α-cristobalite SiO2(101) with 4.9 single silanols per nm², etch step (*O)2SiF2 + H2S(g) → (*O)SiF2(SH) + *OH (H2S breaking the Si-O back bond; once the site has reacted with 1 HF), 1.63 nm² cell by r²SCAN+rVV10 (remark: not checked against measurements) -> ΔE_ads prior to reaction (< 0 when bound) -0.49 eV, ΔE_rxn from isolated reactants to product 0.41 eV, energy of reaction from isolated reactants to product at the most favorable site sampled 0.29 eV
H-saturated Si(100)-(2×1) dimer surface, one H per dimer atom, reaction Si-H* + Si(OEt)4 → Si-Si(OEt)3* + EtOH (ligand exchange on a hydrogen-ended surface), 1.18 nm² cell by rev-vdW-DF2//r²SCAN+rVV10 (remark: not checked against measurements) -> adsorption energy of the reactant before it reacts (negative values mean binding) -0.56 eV, reaction energy after desorption of the gaseous product, relative to the separated reactants 0.58 eV, overall reaction energy at the best site found, separated reactants to separated products 0.51 eV, E_rxn with the gaseous product still adsorbed, relative to the separated reactants 0.27 eV, product desorption energy 0.32 eV
Si₀.₅Ge₀.₅(100)(2×1) with one Cl per dimer atom, etch step (*Ge)(*Si)SiCl2 + Cl2(g) → (*Si)SiCl3 + *GeCl (Cl2 breaking the Si-Ge back bond; once the site has reacted with 1 Cl2), 1.22 nm² cell by RPBE//r²SCAN+rVV10 (remark: not checked against measurements; includes the strain of a crowded layer; one random arrangement of the alloy) -> ΔE_ads before reaction (negative if bound) 0.13 eV, reaction energy referenced to the separated reactants -0.46 eV
H-covered Ge(110), reaction SnCl2(g) + H* → SnHCl2* (insertion in a surface bond) at a surface Ge atom, 1.36 nm² cell by HSE06-D3(BJ)//r²SCAN+rVV10 with a ωB97M-V cluster correction (remark: not checked against measurements) -> adsorption energy of the reactant before it reacts (negative values mean binding) -0.69 eV, energy of reaction, from isolated reactants to product -0.74 eV
β-Si₃N₄(0001) with 6.0 surface NH₂ and 6.0 surface NH species per square nanometre, reaction N-H* + SiH(NMe2)3 → N-Si(NMe2)3* + H2 (first ligand exchange), 1.50 nm² cell by ωB97M-V//r²SCAN+rVV10 with a CCSD(T) cluster correction (remark: not checked against measurements) -> adsorption energy of the reactant before it reacts (negative values mean binding) -0.69 eV, reaction energy after desorption of the gaseous product, relative to the separated reactants -0.81 eV, E_rxn with the gaseous product still adsorbed, relative to the separated reactants -0.28 eV
clean Ga-adatom GaN(0001)-(2×2) surface, reaction GeH4(g) → GeH3* + H* (dissociative adsorption; GeH3 goes to the Ga rest atom and H to the Ga adatom) at an adatom and the nearest rest atom (bare Ga and bare Ga), 1.05 nm² cell by rev-vdW-DF2//r²SCAN+rVV10 (remark: not checked against measurements) -> adsorption energy of the reactant before it reacts (negative values mean binding) -0.44 eV, energy of reaction, from isolated reactants to product -1.50 eV
(0001)-oriented α-Al₂O₃ with a hydroxylated surface, 15.3 bridge-bonded OH per nm², reaction O-H* + B2H6 → O-B2H5* + H2 (first ligand exchange), 1.37 nm² cell by rev-vdW-DF2//r²SCAN+rVV10 (remark: not checked against measurements) -> adsorption energy of the reactant before it reacts (negative values mean binding) -0.38 eV, overall reaction energy at the best site found, separated reactants to separated products -0.95 eV
clean Cu₂O(111), ligand transfer O* + SF4 → O-SF3* + F*, which hands F to a top Cu atom (originally bonded to 1 O), 1.24 nm² cell by HSE06-D3(BJ)//r²SCAN+rVV10 (remark: not checked against measurements) -> ΔE_ads before reaction (negative if bound) -0.94 eV, energy of reaction at the most stable site found, referenced to the separated reactants -0.84 eV